First-principles data

Cd1 Pb1 Se2 (P6<sub>3</sub>mc), -4.5% uniaxial strain along [11-20] | r2SCAN meta-GGA | mean transverse strain ε<sub>trans</sub> 1.432 %
NbVO5 (P4/nmm), -1% uniaxial strain along [001] | r2SCAN meta-GGA | mean transverse strain ε<sub>trans</sub> 0.192 %